Computed values

crystal  system  functional  remark  result
gas-phase protolysis Pt(MeCp)(CH3)3 + HCl → Pt(CH3)3Cl + MeCpH  MeCpH: 1-methylcyclopentadiene  r²SCAN-D4//ωB97X-D3(BJ)  the same calculation in ωB97M-V missed its lab check on transition metals' reaction enthalpies  enthalpy of reaction at 298 K 34.7 kJ mol⁻¹
gas-phase reaction HCl + Si(OH)(OSiH3)3 → H2O + SiCl(OSiH3)3  second reactant: a molecular model of a lone silanol; surface modeled: silica  PBE0-D3(BJ)//ωB97X-D3(BJ)  not checked against measurements  enthalpy of reaction at 298 K 8.3 kJ mol⁻¹
the gas-phase reaction V(NtBu)(OtBu)3 → V(NtBu)(OH)(OtBu)2 + Me2C=CH2  -  PBE0-D3(BJ)  not checked against measurements  reaction enthalpy at 298 K 80.6 kJ mol⁻¹; reaction entropy at a temperature of 298 K and a pressure of 1 bar 205 J/(mol K)
ligand redistribution PtF6(g) + AlCl3(g) → PtClF5(g) + AlCl2F(g)  -  PW6B95-D3(BJ)//ωB97X-D3(BJ)  not checked against measurements; strong spin-orbit coupling is left out  enthalpy of reaction at 298 K -108.1 kJ mol⁻¹
homogeneous gas reaction in which SiH<sub>3</sub>N(CH<sub>3</sub>)<sub>2</sub> and BH<sub>3</sub> swap ligands to yield SiH<sub>4</sub> and BH<sub>2</sub>N(CH<sub>3</sub>)<sub>2</sub>  -  ωB97M-V//ωB97X-D3(BJ)  not checked against measurements  enthalpy of reaction at 298 K -123.4 kJ mol⁻¹; Gibbs free energy of reaction at 100 °C and 1 bar -115.7 kJ mol⁻¹; Gibbs free energy of reaction at 200 °C and 1 bar -113.6 kJ mol⁻¹; Gibbs free energy of reaction at 300 °C and 1 bar -111.5 kJ mol⁻¹; Gibbs free energy of reaction at 400 °C and 1 bar -109.3 kJ mol⁻¹
gas-phase reaction Mo((CH3)3CN)2Cl2 → Mo((CH3)3CN)Cl2 + (CH3)3CN  -  r²SCAN+rVV10//PBE0-D3(BJ)  not checked against measurements; a species has a lower, rearranged form  reaction enthalpy at 298 K 437.3 kJ mol⁻¹
the gas-phase reaction Ru(CH3)Cp(CO)2 → Ru(CH3)Cp(CO) + CO  -  r²SCAN-D4//PBE0-D3(BJ)  the same calculation in ωB97M-V missed its lab check  reaction enthalpy at 298 K 234.1 kJ mol⁻¹
the gas-phase reaction MoHCl3 → MoCl2 + HCl  -  r²SCAN-D4//PBE0-D3(BJ)  not checked against measurements  reaction enthalpy at 298 K 214.7 kJ mol⁻¹
the gas-phase protolysis ZnCl2 + HCOOH → Zn(HCOO)Cl + HCl  -  CCSD(T)//ωB97X-D3(BJ)  -  enthalpy of reaction at 298 K 17.8 kJ mol⁻¹
gas-phase reaction BiH2(NEtMe) → BiH3 + MeN=CHMe  -  ωB97M(2)//PBE0-D3(BJ)  not checked against measurements  reaction enthalpy at 298 K 49.3 kJ mol⁻¹
the gas-phase reaction Al(CH3)3 + B(OH)(OSiH3)2 → Al(OB(OSiH3)2)(CH3)2 + CH4  second reactant: a molecular model of boron's hydroxyl; surface modeled: silica  r²SCAN-D4//ωB97X-D3(BJ)  not checked against measurements; the new group bends back onto the metal, which a surface may not allow  enthalpy of reaction at 298 K -167.2 kJ mol⁻¹
protonolysis reaction SiH<sub>2</sub>Cl<sub>2</sub>(g) + CH<sub>3</sub>CH(CH<sub>3</sub>)OH(g) → SiH<sub>2</sub>ClOCH(CH<sub>3</sub>)<sub>2</sub>(g) + HCl(g)  -  CCSD(T)//ωB97X-D3(BJ)  -  enthalpy of reaction at 298 K -20.2 kJ mol⁻¹
silylation channel of the gas-phase ZrCl<sub>4</sub> + SiH<sub>2</sub>Cl<sub>2</sub> reaction leading to Zr(SiHCl<sub>2</sub>)Cl<sub>3</sub> + HCl  -  CCSD(T)//ωB97X-D3(BJ)  not checked against measurements  enthalpy of reaction at 298 K 190.2 kJ mol⁻¹
gas-phase abstraction Ru(dmbd)(CO)3 + Cl → Ru(CH3C(CH2)C(CH2)CH2)(CO)3 + HCl  dmbd: 2,3-dimethylbutadiene  PW6B95-D3(BJ)//ωB97X-D3(BJ)  the same calculation in ωB97M-V missed its lab check on transition metals' reaction enthalpies  enthalpy of reaction at 298 K -46.4 kJ mol⁻¹
gas-phase reaction AlH2(EtCp) → AlH(EtCp) + H  -  rev-vdW-DF2//PBE0-D3(BJ)  not checked against measurements  reaction enthalpy at 298 K 325.5 kJ mol⁻¹
gas-phase reaction Ti(N(CH3)2)3Cp → Ti(N(CH3)2)2Cp + N(CH3)2  -  ωB97M-V//PBE0-D3(BJ)  not checked against measurements; unsure, as CCSD(T) disagrees  reaction enthalpy at 298 K 254.1 kJ mol⁻¹
the gas-phase reaction CH3CHNC(CH3)NC(CH2)CH3 → CH3CHNCNC(CH2)CH3 + CH3  -  PBE0-D3(BJ)  not checked against measurements  reaction enthalpy at 298 K 316.9 kJ mol⁻¹; entropy change on reaction at a temperature of 298 K and a pressure of 1 bar 178 J/(mol K)
gas-phase reaction CH3CH2CCH → CH2CCH + CH3  -  rev-vdW-DF2//PBE0-D3(BJ)  -  reaction enthalpy at 298 K 311.6 kJ mol⁻¹
homogeneous gas reaction in which InF<sub>3</sub> and AlH(CH<sub>3</sub>)<sub>2</sub> swap ligands to yield InHF<sub>2</sub> and Al(CH<sub>3</sub>)<sub>2</sub>F  -  PW6B95-D3(BJ)//ωB97X-D3(BJ)  not checked against measurements  enthalpy of reaction at 298 K -181.9 kJ mol⁻¹
the gas-phase oxidative addition IrCp + SiH4 → IrH(SiH3)Cp  -  r²SCAN-D4//ωB97X-D3(BJ)  the same calculation in ωB97M-V missed its lab check on transition metals' reaction enthalpies; strong spin-orbit coupling is left out  enthalpy of reaction at 298 K -303.8 kJ mol⁻¹
gas-phase reaction Al(N(CH3)2)2(CH3) → Al(N(CH3)2)(CH3) + N(CH3)2  -  optB88-vdW//PBE0-D3(BJ)  not checked against measurements  reaction enthalpy at 298 K 357.4 kJ mol⁻¹
vapor-phase oxidative addition (OA) step PtCl2(CO) + N2H4 → Pt(NH2)2Cl2(CO)  -  PW6B95-D3(BJ)//ωB97X-D3(BJ)  the same calculation in ωB97M-V missed its lab check on transition metals' reaction enthalpies  enthalpy of reaction at 298 K -22.9 kJ mol⁻¹
gas-phase silylation Mo((CH3)3CN)2(N(CH3)2)2 + Si2H6 → Mo((CH3)3CN)2(N(CH3)2)(SiH3) + SiH3N(CH3)2  -  PBE0-D3(BJ)//ωB97X-D3(BJ)  not checked against measurements  enthalpy of reaction at 298 K -14.3 kJ mol⁻¹
gas-phase reaction InH2(NHMe) → InH + MeNH2  -  ωB97M-V//PBE0-D3(BJ)  not checked against measurements  reaction enthalpy at 298 K 25.7 kJ mol⁻¹; G(products) − G(reactants) at 298 K and 1 bar -13 kJ mol⁻¹; G(products) − G(reactants) at 500 K and 1 bar -39 kJ mol⁻¹; G(products) − G(reactants) at 700 K and 1 bar -64 kJ mol⁻¹